Calculated properties

r²SCAN gives ScRh3 [I4/mmm, tetragonal] a lightness (L*) of 83, a CIE 1976 a* coordinate of -1, a CIE b* of 3 and a CIE 1976 a,b chroma of 3.

r²SCAN predicts that MgPd7Sb2As2 [I4/mmm, tetragonal] has a formation energy per atom of -0.40 eV/atom.

r²SCAN predicts that Nb3Se4 [P63/m, hexagonal] has a lightness (L*) of 72, a CIE 1976 a* coordinate of -7, a CIE b* of 8 and a CIE 1976 a,b chroma of 10.

r²SCAN predicts that La2Ru2Si [C2/c] has an unscreened plasma energy of the conduction electrons of 2.52 eV, a minimum unscreened plasma energy over polarizations of 1.91 eV, a lowest-energy plasmon of 12.00 eV, a total solar absorptance of an opaque surface of 45 %, a visible light transmission (VLT) through a 10 nm film of 17 % and a width of the energy range where the principal components of Re ε differ in sign of 0.00 eV.

HSE06 predicts that KFeTeO6 [P312] has a calculated min. direct gap of 2.77 eV and a calculated band gap including spin-orbit coupling of 2.69 eV.

r2SCAN shifted to the HSE06 gap + spin-orbit coupling predicts that dicalcium plumbide [Pnma, orthorhombic] has a refractive index in the long-wavelength limit of 4.08, an electronic dielectric constant of 16.6, a refractive index at 589 nm of 3.84, an optical birefringence (λ → ∞) of 0.226, a birefringence Δn at 589 nm of 0.296 and a direct-transition absorption onset at α = 1 × 10⁴ cm⁻¹ of 0.85 eV.

r²SCAN predicts that ErV2Ga4 [I4/mmm] has an elastic shear modulus of 74.4 GPa, an E-modulus of 180 GPa, a Poisson coefficient of 0.21, a crystal density of 7.96 g cm⁻³, a bulk modulus under hydrostatic loading of 104 GPa and an A^U of 0.27.

r2SCAN shifted to the HSE06 gap + spin-orbit coupling gives ScSeAt [Pmmn] a n_a(589 nm) of 3.69, an index of refraction for b-polarized light (589 nm) of 3.15 and a RI at 589 nm (along c) of 3.09.

r²SCAN predicts that Sc5Pt2Sb [I4/mcm] has an unscreened plasma energy of the conduction electrons of 1.65 eV, a minimum unscreened plasma energy over polarizations of 1.43 eV, a lowest-energy plasmon of 13.86 eV, a −ε_1/ε_2 at 633 nm of 0.21, a total solar absorptance of an opaque surface of 47 % and a visible light transmission (VLT) through a 10 nm film of 41 %.

r²SCAN predicts that Li2Cu5Si4O14 [P-1, triclinic] has a single-crystal elastic constant C24 of 25.4 GPa, a single-crystal elastic constant C25 of 5.5 GPa, a single-crystal elastic constant C26 of 37.4 GPa, a single-crystal elastic constant C34 of 47.1 GPa, a single-crystal elastic constant C35 of -19.6 GPa and a single-crystal elastic constant C36 of 24.1 GPa.

r²SCAN predicts that Au2ZnAl6 [Immm, orthorhombic] has a mean Bader basin volume V_Bader of Au of 38.5 Å³, a mean Bader basin volume V_Bader of Zn of 29.0 Å³ and a mean Bader basin volume V_Bader of Al of 9.0 Å³.

r²SCAN gives Li2US4 [Imma] an electron DOS mass m_de of 13 mₑ, an effective density of states for electrons at T = 300 K of 1.1e+21 cm⁻³, a CB1–CB2 separation of 0.00 eV, a hole eff. mass of 1.6 mₑ, a m_dh* of 2.9 mₑ and a N_V (300 K) of 1.2e+20 cm⁻³.

r2SCAN+U shifted to the HSE06 gap gives TiV(PO4)2 [P1, triclinic] a calculated blueshift of the absorption onset from the bandgap of 0.02 eV, a direct-transition absorption onset at α = 10 × 10⁴ cm⁻¹ of 1.71 eV, an α_direct at λ = 589 nm of 1.2 per μm and an ideal solar cell efficiency for a 0.5 μm thick absorber with direct absorption only of 24.2 %.

r2SCAN + spin-orbit coupling gives TiPN3 [Amm2, orthorhombic] a valence-band spin splitting Δ_v of 0.00 meV and a spin splitting Δ_CB of 0.00 meV.

r²SCAN predicts that SrGeS2 [Pmc21] has an atomic volume of 23.5 Å³ per atom.

r²SCAN predicts that SrAu2Ga5 [C2/m] has an average QTAIM charge of Sr of 1.43 e, an average QTAIM charge of Au of -1.11 e and an average QTAIM charge of Ga of 0.16 e.

r²SCAN gives RbPbMoO5 [C2/c, monoclinic] a lightness (L*) of 42, a CIE 1976 a* coordinate of 23, a CIE b* of -2 and a CIE 1976 a,b chroma of 23.

r²SCAN predicts that Cu3Au3Zn [P63/m, hexagonal] has a closest Cu–Cu contact distance of 2.55 Å, a shortest Cu–Au distance of 2.62 Å and a shortest Au–Zn distance of 2.76 Å.

r²SCAN gives Sc4GeSe3 [Cmmm, orthorhombic] a volume-normalized absorption cross section of a small nanosphere in water (400–700 nm) of 18 μm²/μm³ and a volume-normalized absorption cross section of a small nanosphere in water (700–1350 nm) of 15 μm²/μm³.

r²SCAN predicts that ScCrRh4Al2 [P4/mmm, tetragonal] has an elastic shear modulus of 91.2 GPa, an E-modulus of 236 GPa, a Poisson coefficient of 0.29, a crystal density of 8.25 g cm⁻³, a bulk modulus under hydrostatic loading of 191 GPa and an A^U of 0.13.

r2SCAN+rVV10 predicts that C18H13NO4 [P-1] has a nitrogen 2p occupation number per atom of 3.3 and a N 2p-band center vs. VBM (occupied states) of -6.62 eV.

r²SCAN gives Ca5Au6Ga4 [Cm, monoclinic] a ρλ figure of merit along the worst transport axis of 81.4 ×10⁻¹⁶ Ω m².

r2SCAN+rVV10 gives BaH2Br4 [Fdd2] a formation energy per atom of -1.19 eV/atom.

r²SCAN predicts that Ca2AgGe3 [Fddd] has a ρλ figure of merit along the worst transport axis of 90.5 ×10⁻¹⁶ Ω m².

r²SCAN gives Y6Fe2In [Immm, orthorhombic] a formation energy per atom of -0.14 eV/atom.

r²SCAN gives Zr3Rh2IrZn3 [P-62m, hexagonal] a dip position in the reflection spectrum of 630 nm and a reflectance R(λ_dip) of 46 %.

HSE06 gives Nb3S4 [P63/m] a calculated band gap of 0.00 eV. Experiment gives Nb3S4 (P63/m) a band gap of 0 eV (a metal, no gap).

r²SCAN gives FeCu2Zn8 [C2/m, monoclinic] a ρλ figure of merit along the worst transport axis of 24.5 ×10⁻¹⁶ Ω m².

r²SCAN gives FrCuAlF6 [Imma] an atomic volume of 14.6 Å³ per atom.

r2SCAN+rVV10 predicts that C17H12ClNO [P-1, triclinic] has a carbon 2p occupation number per atom of 2.8, a C 2p-band center vs. VBM (occupied states) of -5.01 eV, a hydrogen 1s occupation number per atom of 0.7, a H 1s-band center vs. VBM (occupied states) of -6.13 eV, an oxygen 2p occupation number per atom of 4.7 and an O 2p-band center vs. VBM (occupied states) of -2.97 eV.

r²SCAN predicts that CoPd8 [I4/mmm, tetragonal] has a real part of the dielectric function at 633 nm of -17 and an absorptive part ε_2 of the complex permittivity for 633 nm light of 22.

r²SCAN gives SrNiHfS3 [P21/m, monoclinic] a mean Bader basin volume V_Bader of Sr of 18.3 Å³, a mean Bader basin volume V_Bader of Ni of 12.2 Å³, a mean Bader basin volume V_Bader of Hf of 12.6 Å³ and a mean Bader basin volume V_Bader of S of 25.7 Å³.